Computed values

r²SCAN run on amorphous indium gallium zinc oxide with an atomic ratio of In:Ga:Zn = 1:3:6, Zn atom (bonded to 4 O; 3.19 Å from the defect) at an O vacancy (charge +2; the missing O was bonded to 1 Ga and 3 Zn; nearest metals Zn at 2.3 Å, Zn at 2.5 Å, Zn at 2.6 Å, Ga at 2.8 Å and Zn at 3.2 Å) (remark: such values missed their lab check; a learned potential made the glass; includes a lasting rearrangement of the glass) finished: ⁶⁷Zn quadrupolar coupling constant C_Q = 20.6 MHz, asymmetry parameter of the nuclear quadrupole interaction = 0.26
r²SCAN run on amorphous indium gallium zinc oxide with an atomic ratio of In:Ga:Zn = 2:1:3, Zn atom (bonded to 4 O at 1.93 to 1.97 Å), defect-free quenched configuration #5 (remark: such values missed their lab check; a learned potential made the glass; the sign means little, as η is near 1) finished: ⁶⁷Zn quadrupolar coupling constant C_Q = 12.3 MHz, asymmetry parameter of the nuclear quadrupole interaction = 0.92
HSE06 on r2SCAN geometries run on amorphous indium gallium zinc oxide with an atomic ratio of In:Ga:Zn = 3:2:1, Zn atom (bonded to 4 O at 1.92 to 2.04 Å), defect-free quenched configuration #5 (remark: such values missed their lab check; a learned potential made the glass; the sign means little, as η is near 1) finished: ⁶⁷Zn quadrupolar coupling constant C_Q = -19.2 MHz
r²SCAN run on Ga-Zn-O in the amorphous phase (Ga:Zn at. ratio 2:1), Zn atom (bonded to 4 O; 3.25 Å from the defect) at interstitial H (charge -1; as a hydroxyl; nearest metals Zn at 2.4 Å, Ga at 2.4 Å, Ga at 2.4 Å, Zn at 2.5 Å and Ga at 2.6 Å) (remark: such values missed their lab check; a learned potential made the glass; metals trap two of the electrons; includes a lasting rearrangement of the glass) finished: ⁶⁷Zn quadrupolar coupling constant C_Q = -27.0 MHz, asymmetry parameter of the nuclear quadrupole interaction = 0.50
LAK on r2SCAN geometries run on amorphous Ga-Zn oxide (Ga:Zn = 1:2), Zn atom (bonded to 4 O; 3.95 Å from the defect) at an O vacancy holding two H (charge +2; as one H on metal and a hydroxyl; the missing O was bonded to 1 Ga and 3 Zn; nearest metals Ga at 1.7 Å, Zn at 2.3 Å, Zn at 2.8 Å, Zn at 3.0 Å and Zn at 3.4 Å) (remark: such values missed their lab check; a learned potential made the glass; the sign means little, as η is near 1) finished: ⁶⁷Zn quadrupolar coupling constant C_Q = -39.4 MHz
r²SCAN run on In-Zn-O in the amorphous phase (In:Zn at. ratio 2:1), Zn atom (bonded to 5 O; 3.44 Å from the defect) at an O vacancy with one H 3.8 Å away (charge -1; as H on metal; the missing O was bonded to 3 In and 1 Zn; the metals nearest to the vacant site are Zn at 1.8 Å, In at 1.8 Å, In at 2.2 Å, Zn at 2.9 Å and In at 3.2 Å) (remark: such values missed their lab check; a learned potential made the glass; it may ionize in a larger cell; metals trap two of the electrons, and in HSE06 such forms are almost never as stable as charge +1) finished: ⁶⁷Zn quadrupolar coupling constant C_Q = 14.3 MHz, asymmetry parameter of the nuclear quadrupole interaction = 0.88
LAK on r2SCAN geometries run on amorphous Ga-Zn oxide (Ga:Zn = 1:5), Zn atom (bonded to 4 O; 3.90 Å from the defect) at an O vacancy (charge 0; the missing O was bonded to 4 Zn; nearest metals Zn at 1.5 Å, Zn at 1.5 Å, Zn at 1.9 Å, Zn at 2.4 Å and Zn at 3.4 Å) (remark: such values missed their lab check; a learned potential made the glass) finished: ⁶⁷Zn quadrupolar coupling constant C_Q = -17.8 MHz
LAK on r2SCAN geometries run on In-Zn-O in the amorphous phase (In:Zn at. ratio 1:3), Zn atom (bonded to 4 O; 3.41 Å from the defect) at interstitial H (charge +1; as a hydroxyl; nearest metals Zn at 2.3 Å, Zn at 2.4 Å, Zn at 2.5 Å, Zn at 2.8 Å and In at 3.3 Å) (remark: such values missed their lab check; a learned potential made the glass; includes a lasting rearrangement of the glass) finished: ⁶⁷Zn quadrupolar coupling constant C_Q = 20.4 MHz
r²SCAN run on amorphous indium gallium zinc oxide with an atomic ratio of In:Ga:Zn = 1:4:1, Zn atom (bonded to 4 O; 3.45 Å from the defect) at an O vacancy (charge 0; the missing O was bonded to 1 In, 1 Ga and 1 Zn; nearest metals In at 2.3 Å, Zn at 2.3 Å, Ga at 2.6 Å, Ga at 2.6 Å and Zn at 3.2 Å) (remark: such values missed their lab check; a learned potential made the glass; it may ionize in a larger cell; includes a lasting rearrangement of the glass) finished: ⁶⁷Zn quadrupolar coupling constant C_Q = -5.2 MHz, asymmetry parameter of the nuclear quadrupole interaction = 0.31
HSE06 on r2SCAN geometries run on amorphous indium gallium zinc oxide with an atomic ratio of In:Ga:Zn = 1:1:2, Zn atom (bonded to 4 O at 1.91 to 2.06 Å) (the higher in coupling of 2 such), defect-free quenched configuration #7 (remark: such values missed their lab check; a learned potential made the glass) finished: ⁶⁷Zn quadrupolar coupling constant C_Q = 31.3 MHz
r²SCAN run on amorphous In-Zn oxide (In:Zn = 1:2), Zn atom (bonded to 4 O; 2.83 Å from the defect) at an O vacancy holding two H (charge +2; as one H on metal and a hydroxyl; the missing O was bonded to 1 In and 3 Zn; nearest metals Zn at 1.9 Å, Zn at 2.0 Å, In at 2.2 Å, Zn at 2.2 Å and Zn at 2.8 Å) (remark: such values missed their lab check; a learned potential made the glass) finished: ⁶⁷Zn quadrupolar coupling constant C_Q = 30.8 MHz, asymmetry parameter of the nuclear quadrupole interaction = 0.33
HSE06 on r2SCAN geometries run on amorphous In-Ga-Zn oxide (In:Ga:Zn = 5:1:6), Zn atom (bonded to 5 O; to 4 O without the defect; 2.34 Å from the defect) at an O vacancy with one H 3.7 Å away (charge -1; as H on metal; the missing O was bonded to 2 In and 2 Zn; the metals nearest to the vacant site are Zn at 1.8 Å, In at 2.0 Å, Zn at 2.3 Å, In at 2.7 Å and In at 3.4 Å) (remark: such values missed their lab check; a learned potential made the glass; it may ionize in a larger cell; metals trap two of the electrons, and in HSE06 such forms are almost never as stable as charge +1) finished: ⁶⁷Zn quadrupolar coupling constant C_Q = 33.8 MHz
HSE06 on r2SCAN geometries run on amorphous Ga-Zn oxide (Ga:Zn = 1:1), Zn atom (bonded to 4 O; 3.30 Å from the defect) at an O vacancy holding two H (charge 0; as two H on metals; the missing O was bonded to 2 Ga and 1 Zn; nearest metals Ga at 1.7 Å, Ga at 2.0 Å, Zn at 2.4 Å, Zn at 3.0 Å and Zn at 3.3 Å) (remark: such values missed their lab check; a learned potential made the glass) finished: ⁶⁷Zn quadrupolar coupling constant C_Q = -18.9 MHz
LAK on r2SCAN geometries run on In-Zn-O in the amorphous phase (In:Zn at. ratio 1:1), Zn atom (bonded to 4 O; 3.62 Å from the defect) at an O vacancy with one H 2.2 Å away (charge -1; as H on metal; the missing O was bonded to 2 In and 1 Zn; the metals nearest to the vacant site are Zn at 1.7 Å, In at 1.7 Å, In at 1.9 Å, Zn at 3.1 Å and Zn at 3.5 Å) (remark: such values missed their lab check; a learned potential made the glass; it may ionize in a larger cell; metals trap two of the electrons, and in HSE06 such forms are almost never as stable as charge +1) finished: ⁶⁷Zn quadrupolar coupling constant C_Q = 30.0 MHz
LAK on r2SCAN geometries run on amorphous In-Zn oxide (In:Zn = 5:1), Zn atom (bonded to 4 O; 2.98 Å from the defect) at interstitial H (charge -1; as H on metal; nearest metals In at 1.9 Å, In at 2.0 Å, In at 2.8 Å, Zn at 3.0 Å and In at 3.2 Å) (remark: such values missed their lab check; a learned potential made the glass; usually not the lowest form at this charge; includes a lasting rearrangement of the glass) finished: ⁶⁷Zn quadrupolar coupling constant C_Q = -21.1 MHz
LAK on r2SCAN geometries run on In-Zn-O in the amorphous phase (In:Zn at. ratio 1:5), Zn atom (bonded to 4 O; 3.69 Å from the defect) at an O vacancy holding one H (charge +1; as H on metal; the missing O was bonded to 4 Zn; nearest metals Zn at 1.9 Å, Zn at 2.0 Å, Zn at 2.0 Å, Zn at 2.6 Å and In at 3.0 Å) (remark: such values missed their lab check; a learned potential made the glass) finished: ⁶⁷Zn quadrupolar coupling constant C_Q = -38.4 MHz